{"compound": "Al2 C2 Cr1 Nb3 (112̄0)", "space_group": "P3m1, no. 156", "system": "4.6 Å film", "method": "PET-OMat-S (machine-learned potential)", "surface energy [J/m^2]": 2.40}
{"compound": "Co1 Ni2 Sn4 (110)", "space_group": "C2/m, no. 12", "system": "11.3 Å film", "method": "MACE-MPA-0 (machine-learned potential)", "surface energy [J/m^2]": 1.10}
{"compound": "Al1 Co1 Ti1 (001)", "space_group": "Cmcm, no. 63", "system": "4.0 Å film", "method": "HSE06", "remark": "doubtful: it includes the strain energy of another functional's geometry", "surface energy [J/m^2]": 2.24}
{"compound": "tin dioxide (SnO₂)", "space_group": "Pnma, no. 62", "system": "(001) surface plane, 11.3 Å film", "method": "HISS", "remark": "doubtful: it includes the strain energy of another functional's geometry", "surface energy [J/m^2]": 0.92}
{"compound": "Pt1 Rh1 W1 (100)", "space_group": "I4mm, no. 107", "system": "6.9 Å film", "method": "SevenNet-l3i5 (machine-learned potential)", "surface energy [J/m^2]": 2.36}
{"compound": "Au3 Ca2 Sr1 (110)", "space_group": "P4/mmm, no. 123", "system": "5.1 Å film", "method": "HISS", "remark": "doubtful: it includes the strain energy of another functional's geometry", "surface energy [J/m^2]": 0.54}
{"compound": "Mo3 Ta3 W2 (010)", "space_group": "Immm, no. 71", "system": "9.0 Å film", "method": "HSE06", "remark": "doubtful: it includes the strain energy of another functional's geometry", "surface energy [J/m^2]": 3.23}
{"compound": "MnGaSn", "space_group": "I4/mmm", "system": "(001) surface, 6.1 Å film", "method": "LDA", "remark": "doubtful: it includes the strain energy of another functional's geometry", "surface energy [J/m^2]": 1.10}
{"compound": "Cu2 Ge1 Hg1 S3 Te1 (010)", "space_group": "Cm, no. 8", "system": "4.0 Å film", "method": "PBEsol", "surface energy [J/m^2]": 0.44}
{"compound": "ordered Cd₀.₅Hg₀.₅S (112̄0)", "space_group": "P3m1, no. 156", "system": "6.2 Å film", "method": "PET-OMat-S (machine-learned potential)", "surface energy [J/m^2]": 0.24}
{"compound": "Bi2 Ge2 Se5 (010)", "space_group": "Cm, no. 8", "system": "5.7 Å film", "method": "HSE06", "remark": "doubtful: it includes the strain energy of another functional's geometry", "surface energy [J/m^2]": 0.05}
{"compound": "Cd1 Sn1 Te4 Zn2 (100)", "space_group": "I4̄, no. 82", "system": "13.0 Å film", "method": "LDA", "remark": "doubtful: it includes the strain energy of another functional's geometry", "surface energy [J/m^2]": 0.45}
{"compound": "Pb2 S2 Sn1 Te1 (101̄0)", "space_group": "P3̄m1, no. 164", "system": "14.8 Å film", "method": "PET-OMat-S (machine-learned potential)", "surface energy [J/m^2]": 0.22}
{"compound": "Mg2 Rh1 Sr1 (112̄0)", "space_group": "R3m, no. 160", "system": "6.9 Å film", "method": "HSE06", "remark": "doubtful: it includes the strain energy of another functional's geometry", "surface energy [J/m^2]": 0.76}
{"compound": "Ba1 Ge1 Ni1 (101)", "space_group": "P4/nmm, no. 129", "system": "11.3 Å film", "method": "PBEsol", "surface energy [J/m^2]": 0.66}
{"compound": "ZrNiAl", "space_group": "P-62m", "system": "(10-10) surface, 5.9 Å film", "method": "PET-OMat-S (machine-learned potential)", "surface energy [J/m^2]": 1.95}
{"compound": "Na2 S3 U1 (010)", "space_group": "C2/m, no. 12", "system": "5.9 Å film", "method": "r2SCAN", "remark": "doubtful: it includes the strain energy of another functional's geometry", "surface energy [J/m^2]": 1.29}
{"compound": "Ti2Cr2C3", "space_group": "C2/m", "system": "(001) surface, 14.4 Å film", "method": "r2SCAN", "remark": "doubtful: the cells may be in different spin or electronic states, so their differences needn't come from the stated change", "surface energy [J/m^2]": 1.84}
{"compound": "In1 La1 O1 (100)", "space_group": "P4/nmm, no. 129", "system": "8.1 Å film", "method": "GAM", "remark": "doubtful: it includes the strain energy of another functional's geometry", "surface energy [J/m^2]": 0.60}
{"compound": "Pd3 Ti1 (100)", "space_group": "I4/mmm, no. 139", "system": "5.8 Å film", "method": "HSE06", "remark": "doubtful: it includes the strain energy of another functional's geometry", "surface energy [J/m^2]": 1.95}
{"compound": "Sn1 Te4 Y2 (001)", "space_group": "C2/m, no. 12", "system": "13.5 Å film", "method": "PET-MAD-S 1.6 (machine-learned potential)", "surface energy [J/m^2]": 0.86}
{"compound": "B3 aluminum arsenide (110)", "system": "4.0 Å film", "method": "r2SCAN", "surface energy [J/m^2]": 0.69}
{"compound": "Ag2 Ge1 S3 (010)", "space_group": "P2₁/c, no. 14", "system": "9.7 Å film", "method": "r2SCAN", "surface energy [J/m^2]": 0.24}
{"compound": "Ge4S2SeTe", "space_group": "R3m", "system": "(11-20) surface, 3.9 Å film", "method": "PBEsol", "surface energy [J/m^2]": 0.24}
{"compound": "copper chromium disulfide (CuCrS₂)", "space_group": "R3m, no. 160", "system": "(112̄0) surface plane, 6.9 Å film", "method": "r2SCAN", "remark": "doubtful: it includes the strain energy of another functional's geometry", "surface energy [J/m^2]": 0.77}
{"compound": "Cr2 Fe1 Se4 (010)", "space_group": "C2/m, no. 12", "system": "9.0 Å film", "method": "PBEsol", "surface energy [J/m^2]": 0.85}
{"compound": "Ag2 Au1 In1 (100)", "space_group": "I4̄m2, no. 119", "system": "6.3 Å film", "method": "r2SCAN", "surface energy [J/m^2]": 0.88}
{"compound": "HfPd4Zn5", "space_group": "P4/mmm", "system": "(110) surface, 8.7 Å film", "method": "HISS", "remark": "doubtful: it includes the strain energy of another functional's geometry", "surface energy [J/m^2]": 1.42}
{"compound": "Al1 Ga2 Sr1 (001)", "space_group": "Pnma, no. 62", "system": "17.2 Å film", "method": "WC", "remark": "doubtful: it includes the strain energy of another functional's geometry", "surface energy [J/m^2]": 0.92}
{"compound": "Al2 As2 In1 N1 (010)", "space_group": "Cm, no. 8", "system": "3.7 Å film", "method": "PET-MAD-S 1.6 (machine-learned potential)", "surface energy [J/m^2]": 0.51}
{"compound": "Al1 Mn2 Mo1 (110)", "space_group": "P4/mmm, no. 123", "system": "4.2 Å film", "method": "PBEsol", "remark": "doubtful", "surface energy [J/m^2]": 2.31}
{"compound": "C4 Nb1 Ta2 V1 (112̄0)", "space_group": "R3m, no. 160", "system": "4.6 Å film", "method": "r2SCAN", "surface energy [J/m^2]": 3.46}